Within RPBE, W incorporated on the Mo sublattice neighboring C incorporated on the S sublattice in 2H-MoS2 [P63/mmc] (2H, expt. lattice constants, q = -1, Cs defect symmetry) is found to have a C–W bond length at the defect of 2.044 Å.